{"compound": "Ga3PAs2", "space_group": "P3m1", "method": "DFT (PBE)", "softest optical mode frequency at q = 0 (negative if unstable) [cm^-1]": 56.61}
{"compound": "Ga4Al3As7", "space_group": "R3m", "system": "R3m order with 14% unlike pairs", "method": "DFT (PBEsol)", "formation energy per atom [eV/atom]": -0.4}
{"compound": "CrTaTe4", "space_group": "P2/m", "system": "ε_[010] = -1%, uniaxial", "method": "rev-vdW-DF2", "total magnetic moment per atom [Bohr magnetons per atom]": 0.4}
{"compound": "TiTaNbRu3", "space_group": "Pmm2", "system": "pressure: 2 GPa", "method": "DFT (PBEsol)", "lattice parameter a [Å]": 3.042, "b-axis lattice constant [Å]": 6.083, "c [Å]": 9.679, "D_calc [g/cm^3]": 11.59, "mean nearest-neighbour (NN) spacing [Å]": 2.647, "distance from niobium to the closest atom in its first coordination shell [Å]": 2.638}
{"compound": "NaBaIn3P4", "space_group": "P-43m", "method": "MACE-MPA-0+D3(BJ) (machine-learned potential)", "formation energy per atom [eV/atom]": -0.2}
{"compound": "Al2GaP3", "space_group": "Cc", "system": "-1.5% biaxial strain in the (001) plane", "method": "GW (G₀W₀@PBE)", "calculated Eg (direct) [eV]": 2.576}
{"compound": "ordered Sc0.75In0.25N", "space_group": "Cmmm", "method": "RPBE", "remark": "doubtful: it includes the strain energy of another functional's geometry", "total energy minus that of the C2/m configuration in which 42% of pairs are unlike [meV per atom]": 2.770}
{"compound": "Ti3Co2Ni2Si5", "space_group": "Pmm2", "system": "(001) biaxial strain, ε∥ = +3%, ε⊥ = 0", "method": "r2SCAN meta-GGA", "N(E) within ~0.4 eV of EF [states/eV per atom]": 0.421}
{"compound": "ZrTi3O8", "space_group": "C222", "system": "+1.5% biaxial strain in the (010) plane", "method": "LDA+U", "calculated Eg (direct) [eV]": 2.438}
{"compound": "NbVO5", "space_group": "Pmn2_1", "system": "ε_[010] = -1%, uniaxial", "method": "r2SCAN meta-GGA", "lattice parameter a [Å]": 3.704, "b-axis lattice constant [Å]": 3.965, "c [Å]": 12.38, "D_calc [g/cm^3]": 4.089, "mean nearest-neighbour (NN) spacing [Å]": 1.769, "distance from niobium to the closest atom in its first coordination shell [Å]": 1.778}
{"compound": "MnLa2Se2Te2", "system": "2D slab", "method": "r2SCAN meta-GGA", "E_vac − E_VBM [eV]": 6.3}
{"compound": "InGaAlAs3", "space_group": "Pmm2", "system": "ε_[001] = +1.5%, uniaxial", "method": "PBE0", "calculated Eg (direct) [eV]": 1.932}